First-principles data

| compound | symmetry | method | remark | alloy formation enthalpy from the P2/m parent compounds RbMg4LuSb4 and RbMg4YSb4 [meV per atom] |
|---|---|---|---|---|
| Rb2Mg8YLuSb8 | C2/m, no. 12 | RPBE | doubtful: it includes the strain energy of another functional's geometry | 0.216 |